r²SCAN with HSE06 band edges + a polaron self-interaction correction predicts that Cd replacing Al (CdAl) in YAG (Y$_{3}$Al$_{5}$O$_{12}$) (Ia-3d) (on the 16a site with 6 O neighbours at a mean 1.92 Å) (remark: may be too deep; the host's gap may be too narrow; this method missed its lab check) has a transition level above valence band (0/-1) of 1.68 eV and a transition level below conduction band (0/-1) of 4.57 eV.

transition-state theory on HSE06-D3(BJ)//r²SCAN+rVV10 with a ωB97M-V cluster correction gives the reaction GaCH3(g) + H* → GaH(CH3)* (insertion in a surface bond) at a surface Sn atom next to Ge on hydrogen-terminated Ge(001)-2×1 surface (2.56 nm² cell) (remark: not checked against measurements) a log10 of the rate of crossing the barrier in s⁻¹ (from the gas at 1 Torr, per free site, 300 °C) of -3.5, a log10 of the rate of crossing the barrier in s⁻¹ (from the gas at 1 Torr, per free site, 400 °C) of -2.6, a log10 of the rate of crossing the barrier in s⁻¹ (from the gas at 1 Torr, per free site, 500 °C) of -2.0, a log10 of the rate constant of crossing the barrier in s⁻¹ (from the adsorbed state, 300 °C) of 3.9, a log10 of the rate constant of crossing the barrier in s⁻¹ (from the adsorbed state, 400 °C) of 5.1 and a log10 of the rate constant of crossing the barrier in s⁻¹ (from the adsorbed state, 500 °C) of 6.0.

r²SCAN predicts that a Zn atom (bonded to 4 O; 2.28 Å from the defect) at interstitial H (charge +1; as a hydroxyl; nearest metals Zn at 2.2 Å, Zn at 2.3 Å, Zn at 2.4 Å, Zn at 2.5 Å and Zn at 2.6 Å) in indium zinc oxide (amorphous, 1 In per 5 Zn) (remark: not checked against measurements; a learned potential made the glass; without the cell's charged background, about 0.2 eV higher per unit of positive charge; with the core hole its sign may differ) has an initial-state Zn 1s binding-energy shift (relative to its element's mean in the defect-free film) of 0.15 eV and an initial-state Zn 1s binding-energy shift (relative to the same atom without the defect) of 0.18 eV.

RPBE on r²SCAN geometries gives Cu replacing Ni (CuNi) in nickel silicide NiSi$_{2}$ (Fm-3m) (rich limits set by the pure elements or spontaneous vacancies, ignoring other compounds) (remark: not checked against measurements) a solution energy (Ni-rich, Cu from bulk Cu) of 1.77 eV and a solution energy (Si-rich, Cu from bulk Cu) of 0.83 eV.

r²SCAN on HSE06 geometries predicts that W replacing Hf (WHf) in ferroelectric orthorhombic HfO$_{2}$ (charge -2, spin 1, about C1 symmetry, nucleus: O with 3 Hf at 2.02 to 2.76 Å and 1 W at 2.09 Å, 2.09 Å from the atom with the most spin) (remark: this charge is never the stable one; the electron may be partly the host's own) has a quadrupole coupling eQVzz/h of ¹⁷O of -2.54 MHz and a net spin on the atom (in its Voronoi cell) of 0.071 electrons.

r²SCAN predicts that interstitial H in amorphous In-Ga-Mg oxide (In:Ga:Mg = 1:1:1) (charge -1, with H bonded to In at 1.79 Å, Mg at 2.06 Å, and 2.46 Å from the nearest O) (remark: a learned potential made the glass; this method's wavenumbers just missed their lab check) has a highest harmonic wavenumber of H of 1591 cm-1 and a Bader charge of H of -0.49 e.

r²SCAN + T-matrix and Boltzmann transport predicts that interstitial Ti in zinc-blende GaAs (F-43m) (charge +1, 3 unpaired electrons, no free-carrier scattering, 1e20 defects/cm³) (remark: this method missed its lab check on dopants that give free carriers; the defect's scattering is probably a little low; leaves out scattering by the defect's spin or reorientation) has a mean phonon-defect scattering rate (0.5 THz) of 0.021 ns⁻¹, a mean phonon-defect scattering rate (1 THz) of 0.42 ns⁻¹, a mean phonon-defect scattering rate (1.5 THz) of 3.7 ns⁻¹, a mean phonon-defect scattering rate (2 THz) of 42 ns⁻¹, a mean phonon-defect scattering rate (3 THz) of 80 ns⁻¹ and a mean phonon-defect scattering rate (4 THz) of 100 ns⁻¹.

r²SCAN predicts that the 15 O atoms (those within 4 Å of the defect) at an O vacancy (charge +2; the missing O was bonded to 1 In and 2 Ga; nearest metals In at 1.9 Å, Ga at 2.2 Å, Ga at 2.7 Å, Ga at 3.4 Å and Ga at 3.5 Å) in amorphous In-Ga-Zn oxide (In:Ga:Zn = 3:2:1) (remark: not checked against measurements; a learned potential made the glass; includes a lasting rearrangement of the glass; without the cell's charged background, about 0.2 eV higher per unit of positive charge) has a mean initial-state O 1s binding-energy shift (relative to the same atoms without the defect) of 0.00 eV.

r²SCAN+rVV10 predicts that the etch step (*Ge)2(*GeH)Ge(OH) + HF(g) → (*Ge)2GeF(OH) + *GeH2 (HF breaking the Ge-Ge dimer bond) on (2×1) Ge(100) with one hydrogen atom chemisorbed on each atom of the surface dimers (1.28 nm² cell) has a Ge-F distance at the transition state (a bond that the reaction forms) of 2.34 Å, a Ge-H distance at the transition state (a bond that the reaction forms) of 2.11 Å, a F-H distance at the transition state (a bond that the reaction breaks) of 0.99 Å and a Ge-Ge distance at the transition state (a bond that the reaction breaks) of 3.35 Å.

HSE06 predicts that near-interface H interstitial in the nitrided SiO$_{2}$/4H-SiC(11-20) stack (0.2 Å into the 4H-SiC from interface 1, bonded to 1 N at charge +1, bonded to 1 Si at charge -1) (remark: one site in one model; this method missed its lab check) has an effective correlation energy U (charge 0) of -2.87 eV.

harmonic transition-state theory on optB88-vdW//rev-vdW-DF2 gives the reaction SiH* → H* + Si* on Si-terminated Mo3Si(110) precovered with 8.9 C per nm² (1.35 nm² cell) (remark: the same calculation in rev-vdW-DF2 missed its lab check on clean surfaces' barriers; the surface itself rearranges; the layer rearranges into a higher form than its reference, and a lower one may exist; the barrier may be far too high, as the path may not begin at the reactant's lowest pose; may include a further rebuilding of the surface) a log10 of the forward rate constant in s⁻¹ (200 °C) of 2.5, a log10 of the forward rate constant in s⁻¹ (300 °C) of 4.4 and a log10 of the forward rate constant in s⁻¹ (400 °C) of 5.6.

harmonic transition-state theory on rev-vdW-DF2 gives Si$_{2}$Cl$_{6}$* dissociation to SiCl$_{2}$SiCl$_{3}$* + Cl* on the (10-12) face of Si-terminated NbSi$_{2}$ carrying 6.5 CH$_{3}$ per nm² (1.53 nm² cell) (remark: this method missed its lab check on clean surfaces' barriers; the surface itself rearranges; the layer rearranges into a higher form than its reference, and a lower one may exist; may include a further rebuilding of the surface; any barrier to entering the layer is left out; no saddle, and the path may rise further; may be too fast, as any rise to the separated fragments isn't counted) a log10 of the reaction probability per collision from the gas (300 °C, if the layer doesn't block it) of -16.3.

LAK on r²SCAN geometries gives a Ga atom (bonded to 4 O; 3.88 Å from the defect) at an O vacancy with one H 2.6 Å away (charge -1; as H on metal; the missing O was bonded to 3 In; the metals nearest to the vacant site are In at 1.5 Å, In at 2.0 Å, In at 2.3 Å, Ga at 3.1 Å and Zn at 3.2 Å) in amorphous InGaZnO_x (In/Ga/Zn molar ratio 2/3/1) (remark: such values missed their lab check; a learned potential made the glass; metals trap two of the electrons, and in HSE06 such forms are almost never as stable as charge +1) a quadrupole coupling C_Q of ⁷¹Ga of 16.2 MHz.

HSE06 on r²SCAN+rVV10 geometries predicts that layered hexagonal (held flat) Al0.75Sc0.25N with Zn on 4.17% of the cation sites and Si on 4.17% of the cation sites (stress-free, one quasi-random Al32Sc12Si2Zn2N48 cell) (remark: this method missed its lab check) has a calculated band gap (counting any defect levels) of 3.18 eV.

harmonic transition-state theory on RPBE//rev-vdW-DF2 predicts that the elementary step CF$_{2}$C(O)O* + * → CF$_{2}$* + CO$_{2}$* on Rh(100) has a log10 of the forward rate constant in s⁻¹ (200 °C) of 5.1, a log10 of the forward rate constant in s⁻¹ (300 °C) of 6.6, a log10 of the forward rate constant in s⁻¹ (400 °C) of 7.6 and a log10 of the backward rate constant in s⁻¹ (300 °C, per site at unit coverages) of 2.1.

r²SCAN+rVV10//rev-vdW-DF2 predicts that solid Ti(C13H21)(C7H7) (C13H21 has SMILES CC(C)(C)c1cc[c-](C(C)(C)C)c1, C7H7 has SMILES C1=CC=C[CH-]C=C1) (molecular crystal, space group P21/c, 4 formula units per primitive cell, hypothetical packing copied from the Zr analogue) (remark: the same calculation in rev-vdW-DF2 missed its lab check on differences between like compounds) has a static sublimation energy (no vibrations) of 127.0 kJ/mol and a sublimation enthalpy at 298 K (estimated as the static energy minus 2RT) of 122.0 kJ/mol.

one-shot HSE06 on r²SCAN+rVV10 orbitals and geometries gives a freestanding anatase (I41/amd) TiO$_{2}$ (101) slab with 6 cation layers (2×1 cell, bare, doped with 1 Ba for Ti and 1 O vacancy per 39 Å² cell, dopants in the outermost cation layer) (remark: not checked against measurements) a solution energy (taking up rock-salt BaO and giving off rutile TiO2) of -0.639 eV per Ba.

ωB97M-V//ωB97X-D3(BJ) gives WO(NH$_{2}$)$_{2}$F$_{2}$ + NH$_{3}$ → WO(NH$_{2}$)$_{3}$F + HF (gas-phase protonolysis) a Eckart tunneling factor at the highest transition state (100 °C) of 1, a Eckart tunneling factor at the highest transition state (200 °C) of 1, a Eckart tunneling factor at the highest transition state (300 °C) of 1 and a Eckart tunneling factor at the highest transition state (400 °C) of 1.

LAK on r²SCAN geometries gives an O atom (bonded to 1 In and 2 Ga; 3.65 Å from the defect) at an O vacancy holding one H (charge -1; as H on metal; the missing O was bonded to 1 In and 2 Ga; nearest metals Ga at 1.8 Å, Ga at 2.0 Å, In at 2.4 Å, Ga at 2.8 Å and In at 3.1 Å) in indium gallium oxide (amorphous, 2 In per 1 Ga) (remark: such values missed their lab check; a learned potential made the glass; it may ionize in a larger cell; metals trap two of the electrons, and in HSE06 such forms are almost never as stable as charge +1) a quadrupole coupling C_Q of ¹⁷O of 6.06 MHz.

r²SCAN gives an O atom (bonded to 3 Ga; to 2 Ga and 1 Zn without the defect; 2.82 Å from the defect) at an O vacancy holding one H (charge +1; as H on metal; the missing O was bonded to 3 Ga and 1 Zn; nearest metals Ga at 1.7 Å, Ga at 2.1 Å, Ga at 2.3 Å, Zn at 2.8 Å and Ga at 3.5 Å) in gallium zinc oxide (amorphous, 5 Ga per 1 Zn) (remark: not checked against measurements; a learned potential made the glass; without the cell's charged background, about 0.2 eV higher per unit of positive charge; with the core hole its sign may differ) an initial-state O 1s binding-energy shift (relative to its element's mean in the defect-free film) of 0.10 eV and an initial-state O 1s binding-energy shift (relative to the same atom without the defect) of 0.23 eV.

ωB97M-V/C-PCM//B3LYP-D4 gives the Ta–O bond-breaking reaction with two HF in aqueous etching of Ta$_{2}$O$_{5}$, modeled by the TaO(OH)$_{2}$-OTaO(OH)$_{2}$ cluster (3 further explicit waters, etchant at 1 mol/L, its parts already together, a path on which the metal first binds the new group) (remark: this method missed its lab check; includes the metal's uptake of water; the metal may hold too few waters; forms with a further bridge, which can be much lower, were left out) a Gibbs energy of the third intermediate relative to the separated reactants (with the bond whole and a new group other than water on the metal, 25 °C) of -201.2 kJ/mol.

r²SCAN gives a Ga vacancy near the SiO$_{2}$ interface on both polar faces of Al$_{0.25}$Ga$_{0.75}$N (5.8 Å into the Al0.25Ga0.75N from interface 1, the metal face, (0001), of Al0.25Ga0.75N against SiO2, at a site bonded to 4 N) (remark: one site in one model; a metastable level in HSE06; a broken-symmetry spin state; the same calculation in HSE06 missed its lab check) a transition level above valence band of Al0.25Ga0.75N (+1/0) of 0.25 eV.

HSE06-D3(BJ)//r²SCAN+rVV10 predicts that the reaction N-SiF3* + NH3 → N-SiF2(NH2)* + HF (co-reactant's ligand exchange; following N-H* + SiF4 → N-SiF3* + HF; the grafted Si is bonded to one NH of the surface) on β-Si3N4(0001) with 6.0 NH2 and 6.0 NH per nm² (1.50 nm² cell) (remark: not checked against measurements) has an adsorption energy before reaction (negative if bound) of -0.51 eV, a reaction energy (from the separated reactants to the separated products) of 0.80 eV, a reaction energy (from the separated reactants to the adsorbed products, before desorption) of 0.03 eV and a desorption energy of the gaseous product of 0.77 eV.

HSE06 predicts that the complex formed by Zr replacing Si and interstitial H (Zr$_{Si}$–H$_{i}$) in alpha-quartz SiO$_{2}$ (P3$_{2}$21) (net spin 0 μB at charge +1 and 1 μB at charge 0) (remark: one charge is never the lowest (negative U); such barriers missed their lab check, and real ones can be far lower) has a Marcus capture barrier (electron capture at charge +1) of 0.12 eV.

LAK on r²SCAN geometries gives an O atom (bonded to 4 Zn at 1.93 to 2.04 Å) (the higher in coupling of 2 such) in amorphous InGaZnO_x (In/Ga/Zn molar ratio 1/3/6) (defect-free, quenched sample 6) (remark: such values missed their lab check; a learned potential made the glass) a quadrupole coupling C_Q of ¹⁷O of 1.90 MHz.

r²SCAN+rVV10 predicts that the reaction H2S(g) → SH* + H* (dissociative adsorption; SH goes to the Al atom and H to the Sb atom) at two bonded surface atoms (bare Al and bare Sb) on clean AlSb (110) (1.61 nm² cell) (remark: not checked against measurements) has an adsorption energy before reaction (negative if bound) of -0.99 eV and a reaction energy (from the separated reactants to the product) of -0.81 eV.

HSE06 on r²SCAN geometries predicts that a Zn atom (bonded to 4 O; 3.09 Å from the defect) at an O vacancy (charge 0; the missing O was bonded to 1 In and 2 Ga; nearest metals Ga at 1.6 Å, Ga at 1.6 Å, In at 2.9 Å, Ga at 3.1 Å and Zn at 3.1 Å) in amorphous InGaZnO_x (In/Ga/Zn molar ratio 1/2/1) (remark: such values missed their lab check; a learned potential made the glass) has a quadrupole coupling C_Q of ⁶⁷Zn of -30.3 MHz.

HSE06 predicts that the complex formed by Ge replacing Al and Hf replacing Al (GeAl–HfAl) in alpha-Al$_{2}$O$_{3}$ (R-3c) (charge -1, spin 1/2, about C3 symmetry, nucleus: Hf with 6 O at 2.00 to 2.17 Å, part of the defect, 2.7 Å from the atom with the most spin) (remark: the isotropic part lacks core polarization) has an isotropic ¹⁷⁷Hf hyperfine coupling a of 72.3 MHz and an axial ¹⁷⁷Hf hyperfine coupling b (A∥ = a + 2b) of 5.30 MHz.

LDA gives a rutile TiO$_{2}$ supercell (16 formula units) with 1 Dy and 1 Ta substituting for Ti atoms (lowest arrangement found, stress-free, space group Cm, the ideal rutile cell's axes a ≤ b) (remark: the same calculation in r2SCAN+rVV10 missed its lab check; the rutile cell can't hold a distortion that may lower it; functionals disagree on how polar it is; the cell is polar, so this may be a frozen ferroelectric's response; undoped rutile TiO2 comes out much too soft) a soft-mode frequency along a of 33 cm-1, a soft-mode frequency along b of 33 cm-1, a soft-mode frequency along c of 35 cm-1, a soft-mode share of the ionic permittivity along a of 0.40, a soft-mode share of the ionic permittivity along b of 0.40 and a soft-mode share of the ionic permittivity along c of 0.89.

r²SCAN predicts that Cd replacing N (Cd$_{N}$) in vanadium nitride V$_{2}$N (P-31m) (the lowest of the inequivalent sites) has a Bader charge of Cd of -0.92 e, a magnetic moment of Cd of 0 μB, a relaxation volume of 16.8 Å³ and a shortest Cd-V distance of 2.32 Å.

HSE06-D3(BJ)//r²SCAN+rVV10 gives the etch step (*N)(*O)2SiF + HF(g) + H2O(g) → (*N)(*O)SiF2 + *OH + H2O(g) (HF breaking the Si-O back bond, with H2O as the proton's relay) on amorphous Si$_{2}$N$_{2}$O with 1.7 × 10¹⁴ NH$_{2}$/cm², 3.4 × 10¹⁴ OH/cm² and 3.4 × 10¹⁴ NH/cm² (at the Si that starts bonded to F at 1.59, O at 1.62, O at 1.62 and N at 1.70 Å, whose 1.62 Å bond breaks, 1.18 nm² cell) (remark: r2SCAN+rVV10 missed its lab check on barriers; a higher saddle may lie on the way; a lower path may exist; its edge-sharing tetrahedra may be unusually reactive; one patch of a glass that a learned potential made; one site of one small amorphous model; the surface is metastable, as it has a lower form) an activation barrier (from the adsorbed state) of 2.35 eV, a transition-state energy (relative to the separated reactants) of 0.91 eV and a reverse barrier (from the adsorbed products) of 1.64 eV.

r²SCAN on HSE06 geometries predicts that the complex formed by Ca replacing Ga and interstitial H (Ca$_{Ga}$–H$_{i}$) in β-Ga$_{2}$O$_{3}$ (charge +1, spin 1/2, on the Ga site with 6 O at a mean 2.00 Å, about C1 symmetry, nucleus: O with 2 Ga at 1.90 to 2.07 Å and 1 Ca at 2.31 Å, with the most spin) (remark: in a test radical the isotropic part was over 25% off the all-electron value) has an isotropic ¹⁷O hyperfine coupling a of -91.3 MHz and an axial ¹⁷O hyperfine coupling b (A∥ = a + 2b) of -107 MHz.